Calculated properties

Q: What does optB88-vdW//rev-vdW-DF2 give for the reaction TiCpCl3(g) + 7/4 Si2H6(g) → TiSi2(s) + 3/2 SiCl2(g) + 5/2 C2H2(g) + 21/4 H2(g) (remark: this method missed its lab check, putting depositions too far uphill)?
A: The ΔE_el for the reaction is 7.88 eV, the reaction free energy at 200 °C with each gas at 1 bar is 3.34 eV, the reaction free energy at 300 °C with each gas at 1 bar is 2.50 eV and the reaction free energy at 400 °C with each gas at 1 bar is 1.65 eV.

Q: What does r²SCAN with semicore states give for an O atom (bonded to 2 In and 1 Zn at 1.95 to 2.09 Å) in amorphous indium zinc oxide with an atomic In:Zn ratio of 2:1 (defect-free, melt-quenched sample 5) (remark: such values missed their lab check; a learned potential made the glass)?
A: The ¹⁷O NMR quadrupolar coupling parameter C_Q is 5.01 MHz.

Q: What does transition-state theory on PBEsol give for an adsorbed Nb monomer at a type-B step (triangular microfacet) on Zn(0001) (remark: the same calculation in r2SCAN+rVV10 missed its lab check on barriers; the prefactor is assumed, and may be tenfold off)?
A: The terrace site-to-site jump frequency per path at 25 °C is 0.00040 s⁻¹, the terrace site-to-site jump frequency per path at 100 °C is 0.90 s⁻¹, the terrace site-to-site jump frequency per path at 250 °C is 6400 s⁻¹ and the terrace site-to-site jump frequency per path at 400 °C is 940000 s⁻¹.

Q: What does r²SCAN ΔSCF on r²SCAN+rVV10 geometries give for an N atom (in C10H31N5Ta; bonded to 2 C and Ta; one of 4 alike) of reacted Ta(NMe2)5 (turned into C10H31N5Ta (with H from the slab, on O)) on hydroxylated anatase TiO2(001) slab with 4.7 terminally bound OH per nm² of surface (areal coverage of 0.78 per square nanometer) (remark: its lab check passed, but had no case like this; the real surface's full reconstruction is left out; other products may be lower)?
A: The N 1s binding energy (referenced to the vacuum level of the adsorbate-free surface, calibrated to one measured line) is 402.87 eV.

Q: What does r²SCAN-D4//ωB97X-D3(BJ) give for the gas-phase ligand exchange Ni(tmeda)Cl2 + SiH2I2 → Ni(tmeda)ClI + SiH2ClI (tmeda: tetramethylethylenediamine) (remark: not checked against measurements)?
A: The H(TS) − H(separated reactants) at 298 K on the triplet (S = 1) surface is 29.0 kJ/mol.

Task: estimate the ωB97X-D3(BJ) result for the gas-phase reaction SiF3I + HI → SiF2I2 + HF.
Answer: activation entropy at 298 K and 1 bar relative to the separated reactants on the singlet surface -138.0 J/(mol K) and ZPE contribution to ΔH‡ relative to the separated reactants on the singlet surface 4.9 kJ/mol

Q: What does PBE0-D3(BJ) on r²SCAN+rVV10 geometries give for the reaction Si-O + H2S → Si-SH + H-O of one molecule with one Si-O bond in a-La2Si2O7 (at a typical Si–O–Si linkage of 118°, breaking bond 1.66 Å, target Si bonded to 4 O, leaving O to 2 Si) (remark: barely checked against measurements; a learned potential made the glass; other bonds change too; probably about 0.2 eV too low, to judge by coupled cluster on molecules; the search is unsure in glasses with a metal; the highest of 2 saddles; includes the molecule's move from another atom, where it may react more easily; a higher saddle may lie on the way)?
A: The barrier height from the molecule's lowest-energy configuration adjacent to the bond is 1.06 eV.

Task: estimate the DLPNO-CCSD(T)/CBS//B3LYP-D4 plus ωB97M-V/SMD solvation result for the wet chemical oxidation of the Si-Si bond in silicon (cluster model SiH(SiH3)2-SiH3) by aqueous HO2⁻ (multistep oxidation pathway, [etchant] = 1 M, without additional explicit water) (remark: this method missed its lab check; with so few waters the separated reactants lie too high, so the etchant seems too reactive).
Answer: ΔG of the reactant complex vs. separated reactants (25 °C) 23.7 kJ/mol, Gibbs free energy of the intermediate (adduct) relative to the separated reactants at 25 °C -2.1 kJ/mol, Gibbs free energy of TS2 (Si–O bond formation, Si–Si and O–O bond cleavage) relative to the separated reactants at 25 °C 16.7 kJ/mol and Gibbs free energy of the product complex relative to the separated reactants at 25 °C -502.8 kJ/mol

Task: estimate the r²SCAN+rVV10 result for a vacuum-separated Hf0.5Zr0.5O2 (001) slab containing 2 cation planes and constructed from the antipolar orthorhombic structure (space group Pbca) (orientation given in the axes of a 10.0 × 5.2 × 5.1 Å cell, Hf planes alternating with Zr planes, both faces clean) (remark: not checked against measurements; the film left that phase as it relaxed, and what it became depends on the search).
Answer: excess stress per surface in the direction of the 5.24 Å cell edge (positive values tensile) 0.32 N/m, half the slab's total excess 2D stress perpendicular to the 5.24 Å lattice vector (tensile positive) 1.27 N/m and abs. excess shear stress (per face, along the 5.24 Å cell axis) 0.00 N/m

Task: estimate the HSE06 result for interstitial O near the a-HfO2/a-In3GaZn2O8 interface (distance to interface 2 = 5.4 Å, in a-In3GaZn2O8, CN(O) = 2 at q = +2, CN(In) = 2 and CN(Zn) = 1 at q = -2) (remark: one site in one model; its depth differs with its charge).
Answer: net spin moment of the cell at charge +1 1 Bohr magnetons, shortest bond distance from the O atom, to a neighboring O, charge state +1 1.326 Å, IAO partial charge on O (charge state +1) -0.15 e and largest atomic Hirshfeld spin population, on O, charge state +1 0.64 Bohr magnetons

Q: What does binary-encounter-Bethe (BEB) theory on G0W0 levels//ωB97X-D3(BJ) give for gaseous SnMe4 (name: tetramethyltin) (remark: this method missed its lab check)?
A: The peak total electron-impact ionisation cross-section is 17.5 Å².

Q: What does PBEsol give for the band of the skeletal bend at C bonded to Co, O and three Rh (mixed with the antisymmetric Co-C stretch of CH bonded to two C and Co; antisymmetric Rh-C stretch of C bonded to Co, O and three Rh; one mode per cell) at the reacting site after the step CoCp(CO)2 → Co(C5H5)(CO)* + CO* on Rh(111) with no preadsorbed species (1.0 nm² surface cell) (remark: such values missed their lab check in r2SCAN+rVV10; the product may have lower forms)?
A: The harm. freq. is 372 1/cm.